Computed values

interstitial O near the interface of SiO2 on Si3N4, 0.5 Å into the amorphous SiO2 from interface 2, bonded to 2 Si at charge +2, bonded to 2 Si at charge -2 | DFT-r2SCAN (remark: one site in one model; one charge is only metastable; includes a wider rearrangement of the stack; the defect moves or rebonds away from this site; not converged with the cell's size; the same calculation in HSE06 missed its lab check) | trap energy ET − EV for the +2/+1 transition, with respect to the a-Si3N4 valence band -0.41 eV